DFT results

| compound | case | method | remark | result |
|---|---|---|---|---|
| α-cristobalite SiO$_{2}$(101) slab with 4.9 single Si–OH groups per square nanometer of surface | reaction O-Sn(NMe2)2(OH)* + H2O → O-Sn(NMe2)(OH)2* + HNMe2 (co-reactant's ligand exchange; following O-H* + Sn(NMe2)4 → O-Sn(NMe2)3* + HNMe2 and then O-Sn(NMe2)3* + H2O → O-Sn(NMe2)2(OH)* + HNMe2; the grafted Sn is bonded to one O of the surface), 1.63 nm² cell | transition-state theory on r2SCAN+rVV10 | this method missed its lab check on barriers; the products lie above the transition state | log10 of the number of barrier crossings per second per free site from the gas at 1 Torr and 400 °C 4.4; log10 of the first-order rate constant in s⁻¹ for barrier crossing from the adsorbed state at 100 °C 9.4; log10 of the first-order rate constant in s⁻¹ for barrier crossing from the adsorbed state at 200 °C 9.9; log10 of the first-order rate constant in s⁻¹ for barrier crossing from the adsorbed state at 300 °C 10.2; log10 of the first-order rate constant in s⁻¹ for barrier crossing from the adsorbed state at 400 °C 10.5 |
| hydroxylated (0001) surface of α-Al$_{2}$O$_{3}$ with a bridging OH density of 15.3 nm⁻² | reaction O-H* + SbCl3 → O-SbCl2* + HCl (first ligand exchange), 1.37 nm² cell | transition-state theory on r2SCAN+rVV10 | this method missed its lab check on barriers; a higher saddle may lie on the way | log10 of the number of barrier crossings per second per free site from the gas at 1 Torr, 200 °C 2.3; log10 of the number of barrier crossings per second per free site from the gas at 1 Torr, 300 °C 2.1; log10 of the number of barrier crossings per second per free site from the gas at 1 Torr, 400 °C 2.0; log₁₀ of the first-order rate constant for reaction from the adsorbed state, in s⁻¹, at 100 °C 2.5; log₁₀ of the first-order rate constant for reaction from the adsorbed state, in s⁻¹, at 200 °C 4.6; log₁₀ of the first-order rate constant for reaction from the adsorbed state, in s⁻¹, at 300 °C 6.1 |
| Si(100)(2×1)-I, one I atop each dimer atom | etch step (*Si)2(*SiI)SiI + Br(g) → (*Si)2SiIBr + *SiI• (Br• breaking the Si-Si dimer bond), 1.18 nm² cell | transition-state theory on HSE06-D3(BJ)//r2SCAN+rVV10 | this method missed its lab check on barriers; includes the strain of a crowded layer; semilocal DFT tends to lower or remove radicals' barriers; without the halogen atom's spin-orbit coupling | common logarithm of the reaction frequency per free site in s⁻¹ at 250 °C, gas supplied at 1 Torr 1.1; common logarithm of the reaction frequency per free site in s⁻¹ at 600 °C, gas supplied at 1 Torr 2.1 |
| β-phase Si$_{3}$N$_{4}$(0001) at coverages of 6.0 NH$_{2}$ nm⁻² and 6.0 NH nm⁻² | reaction N-Zr(NH2)(NMe2)2* + NH3 → N-Zr(NH2)2(NMe2)* + HNMe2 (co-reactant's ligand exchange; following N-H* + Zr(NMe2)4 → N-Zr(NMe2)3* + HNMe2 and then N-Zr(NMe2)3* + NH3 → N-Zr(NH2)(NMe2)2* + HNMe2; the grafted Zr is bonded to one NH and one NH2 of the surface), 1.50 nm² cell | transition-state theory on r2SCAN+rVV10 | this method missed its lab check on barriers; the products lie above the transition state | log10 of the number of barrier crossings per second per free site from the gas at 1 Torr and 100 °C -0.5; log10 of the number of barrier crossings per second per free site from the gas at 1 Torr and 200 °C 0.1; log10 of the number of barrier crossings per second per free site from the gas at 1 Torr and 300 °C 0.5; log10 of the number of barrier crossings per second per free site from the gas at 1 Torr and 400 °C 0.8; log10 of the first-order rate constant in s⁻¹ for barrier crossing from the adsorbed state at 100 °C 3.5; log10 of the first-order rate constant in s⁻¹ for barrier crossing from the adsorbed state at 200 °C 5.6 |
| (110)-oriented germanium in which every top surface atom carries one F atom | etch step (*Ge)(*GeF)2GeF + H2O(g) → (*Ge)(*GeF)2Ge(OH) + HF(g) (H2O replacing F), 1.36 nm² cell | transition-state theory on RPBE//r2SCAN+rVV10 | r2SCAN+rVV10 missed its lab check on barriers | decadic logarithm of the barrier-crossing frequency per vacant site in s⁻¹ from the gas at 1 Torr and 25 °C -8.8; decadic logarithm of the barrier-crossing frequency per vacant site in s⁻¹ from the gas at 1 Torr and 250 °C -4.5; decadic logarithm of the barrier-crossing frequency per vacant site in s⁻¹ from the gas at 1 Torr and 600 °C -2.2 |
| Si$_{0.5}$Ge$_{0.5}$(100)(2×1) with two H per dimer (one on each atom) | etch step (*GeH)(*Si)2SiH + Cl2(g) → (*Si)2SiHCl + *GeHCl (Cl2 breaking the Si-Ge dimer bond), at the Si that starts bonded to H at 1.49, Si at 2.35, Si at 2.36 and Ge at 2.46 Å, whose 2.46 Å bond breaks, 1.22 nm² cell | transition-state theory on r2SCAN+rVV10 | this method missed its lab check on barriers; a lower path may exist; for an etchant aimed at that atom, though a free one may go elsewhere; one random arrangement of the alloy | decadic logarithm of the barrier-crossing frequency per vacant site in s⁻¹ from the gas at 1 Torr and 25 °C 1.1; decadic logarithm of the barrier-crossing frequency per vacant site in s⁻¹ from the gas at 1 Torr and 250 °C 1.9; decadic logarithm of the barrier-crossing frequency per vacant site in s⁻¹ from the gas at 1 Torr and 600 °C 2.5; base-10 logarithm of the first-order rate constant in s⁻¹ for reaction of the adsorbed reactant at 25 °C 6.7; base-10 logarithm of the first-order rate constant in s⁻¹ for reaction of the adsorbed reactant at 250 °C 9.2; base-10 logarithm of the first-order rate constant in s⁻¹ for reaction of the adsorbed reactant at 600 °C 10.5 |
| clean (10-10) surface of AlN | reaction PH3(g) → PH2* + H* (dissociative adsorption; PH2 goes to the Al atom and H to the N atom) at two bonded surface atoms (bare Al and bare N), 1.23 nm² cell | transition-state theory on r2SCAN+rVV10 | this method missed its lab check on barriers | log10 of the number of barrier crossings per second per free site from the gas at 1 Torr and 1100 °C 3.8; log10 of the number of barrier crossings per second per free site from the gas at 1 Torr and 1350 °C 3.8; log10 of the number of barrier crossings per second per free site from the gas at 1 Torr and 1600 °C 3.7; log10 of the first-order rate constant in s⁻¹ for barrier crossing from the adsorbed state at 1100 °C 10.2; log10 of the first-order rate constant in s⁻¹ for barrier crossing from the adsorbed state at 1350 °C 10.7; log10 of the first-order rate constant in s⁻¹ for barrier crossing from the adsorbed state at 1600 °C 11.0 |
| hydroxylated m-HfO$_{2}$(-111), OH_t = 2.3 nm⁻² and OH_br = 2.3 nm⁻² (t = terminal, br = bridging) | reaction O-W(NtBu)2(NMe2)* + H2O → O-W(NtBu)2(OH)* + HNMe2 (co-reactant's ligand exchange; following O-H* + W(NtBu)2(NMe2)2 → O-W(NtBu)2(NMe2)* + HNMe2; the grafted W is bonded to two O of the surface), 1.31 nm² cell | transition-state theory on ωB97M-V//r2SCAN+rVV10 | r2SCAN+rVV10 missed its lab check on barriers; a higher saddle may lie on the way; the barrier may be largely the molecule's release from another site | log10 of the number of barrier crossings per second per free site from the gas at 1 Torr, 300 °C -4.9; log10 of the number of barrier crossings per second per free site from the gas at 1 Torr, 400 °C -3.7; log₁₀ of the first-order rate constant for reaction from the adsorbed state, in s⁻¹, at 100 °C -14.8; log₁₀ of the first-order rate constant for reaction from the adsorbed state, in s⁻¹, at 200 °C -8.7; log₁₀ of the first-order rate constant for reaction from the adsorbed state, in s⁻¹, at 300 °C -4.7; log₁₀ of the first-order rate constant for reaction from the adsorbed state, in s⁻¹, at 400 °C -1.9 |
| 2×2-reconstructed InN(0001) surface with N adatoms and H coverage | reaction SiH4(g) + H* → SiH3* + H2(g) (exchange with a surface group; the molecule's Si atom gives one of its own H atoms to the leaving group, and takes the surface's) at a surface N adatom, 1.30 nm² cell | transition-state theory on HSE06-D3(BJ)//r2SCAN+rVV10 | not checked against measurements; a higher saddle may lie on the way | log10 of the number of barrier crossings per second per free site from the gas at 1 Torr, 400 °C -8.1; log10 of the number of barrier crossings per second per free site from the gas at 1 Torr, 550 °C -5.2; log10 of the number of barrier crossings per second per free site from the gas at 1 Torr, 700 °C -3.2; log10 k (s⁻¹) for barrier crossing starting from an intermediate, 400 °C -11.7; log10 k (s⁻¹) for barrier crossing starting from an intermediate, 550 °C -6.7; log10 k (s⁻¹) for barrier crossing starting from an intermediate, 700 °C -3.3 |
| GaN(10-10) passivated with one NH$_{2}$ group per top-layer Ga and one H atom per top-layer N | reaction N-GaCl2* + NH3 → N-GaCl(NH2)* + HCl (co-reactant's ligand exchange; following N-H* + GaCl3 → N-GaCl2* + HCl; the grafted Ga is bonded to one N and one NH2 of the surface), 0.99 nm² cell | transition-state theory on r2SCAN+rVV10 | this method missed its lab check on barriers; a higher saddle may lie on the way; the products lie above the transition state | log10 of the number of barrier crossings per second per free site from the gas at 1 Torr and 100 °C -2.9; log10 of the number of barrier crossings per second per free site from the gas at 1 Torr and 200 °C -2.0; log10 of the number of barrier crossings per second per free site from the gas at 1 Torr and 300 °C -1.3; log10 of the number of barrier crossings per second per free site from the gas at 1 Torr and 400 °C -0.8; log10 of the first-order rate constant in s⁻¹ for barrier crossing from the adsorbed state at 100 °C 1.3; log10 of the first-order rate constant in s⁻¹ for barrier crossing from the adsorbed state at 200 °C 3.4 |
| clean c(4×4)α-reconstructed GaAs(001) surface | reaction H2O(g) → OH* + H* (dissociative adsorption; OH goes to the Ga atom and H to the As atom) at the two atoms of one dimer (bare Ga and bare As), the dimer is the middle one of its block, 1.28 nm² cell | transition-state theory on HSE06-D3(BJ)//r2SCAN+rVV10 | r2SCAN+rVV10 missed its lab check on barriers | log10 of the number of barrier crossings per second per free site from the gas at 1 Torr, 400 °C -2.7; log10 of the number of barrier crossings per second per free site from the gas at 1 Torr, 550 °C -1.7; log10 of the number of barrier crossings per second per free site from the gas at 1 Torr, 700 °C -1.0; log₁₀ of the first-order rate constant for reaction from the adsorbed state, in s⁻¹, at 400 °C 2.5; log₁₀ of the first-order rate constant for reaction from the adsorbed state, in s⁻¹, at 550 °C 4.2; log₁₀ of the first-order rate constant for reaction from the adsorbed state, in s⁻¹, at 700 °C 5.4 |
| pristine (111) facet of bixbyite-phase Y$_{2}$O$_{3}$ | etch step CH3F(g) → CH3 (on 1 O) + F (on 3 Y) (CH3F breaking its C-F bond), 1.94 nm² cell | transition-state theory on HSE06-D3(BJ)//r2SCAN+rVV10 | not checked against measurements | decadic logarithm of the barrier-crossing frequency per vacant site in s⁻¹ from the gas at 1 Torr and 250 °C -7.9; decadic logarithm of the barrier-crossing frequency per vacant site in s⁻¹ from the gas at 1 Torr and 600 °C -3.5; base-10 logarithm of the first-order rate constant in s⁻¹ for reaction of the adsorbed reactant at 25 °C -16.7; base-10 logarithm of the first-order rate constant in s⁻¹ for reaction of the adsorbed reactant at 250 °C -4.3; base-10 logarithm of the first-order rate constant in s⁻¹ for reaction of the adsorbed reactant at 600 °C 2.4 |